Pbcn-phase HfO2 with Ho substituting 6.25% of the cations, compensated by O vacancies at 1.56% of O sites, relaxed lattice parameters and positions (zero stress), one Hf30Ho2O63 SQS, no configurational averaging by HSE06 on r2SCAN+rVV10 geometries (remark: not checked against measurements; 4f levels left out) → highest filled level relative to the polar Pca21 phase's (aligned at the anions) -0.30 eV, lowest empty level relative to the polar Pca21 phase's (aligned at the anions) -0.22 eV